compound & system & method & remark & segregation energy relative to a substitutional site in bulk Al (negative = favorable segregation) [eV] \\
\hline
Cu at the Σ3 symmetric tilt boundary with (112) boundary plane and [1$\bar{1}$0] tilt axis in fcc Al & Al-site substitution at the loosest site, GB area per solute 0.78 nm² & r²SCAN & this method missed its lab check & 0.05 \\